DFT results

At the r2SCAN meta-GGA level, a Ga vacancy with added 2 H near the interface of Si3N4 on the polar faces of Al0.25Ga0.75N (3.2 Å into the Al0.25Ga0.75N from interface 1, the metal face, (0001), of Al0.25Ga0.75N against Si3N4) (remark: one site in one model; shallow levels aren't counted) shows a stable charge state at the VBM of Al0.25Ga0.75N of 0.00 e and a stable charge q at the Al0.25Ga0.75N conduction-band edge Fermi level position of -1 e.